DFT results

formula & space group & system & functional & DD-RSH-CAM donor ionization energy [eV] & DD-RSH-CAM energy separation between the deepest defect level and the nearer of the VBM and CBM [eV] \\
\hline
bixbyite In2O3 & Ia-3 & interstitial N & the study of a defect in DD-RSH-CAM (with r2SCAN's lattice and size correction) & 0.56 & 1.78 \\